PET-MAD-S 1.6+D3(BJ) (machine-learned potential) predicts that KSbS₂ (space group R3̄m) has an elastic constant C44 of 30.22 GPa.
SevenNet-l3i5 (machine-learned potential) gives VTaCSi (space group R3m) a bulk elastic modulus of 190 GPa.
LDA (VWN) predicts that ordered ZrTa₀.₅Nb₀.₅N₂ (space group Pmm2) (under biaxial strain of +1% in the (001) plane) has a density of states within about 0.2 eV of the Fermi energy of 0.331 states/eV per atom.
GFN1-xTB (tight binding) gives SnSi₁₃ (space group R3) a polycrystalline shear wave velocity of 4.169 km/s and a Debye temperature (elastic) of 489.9 K.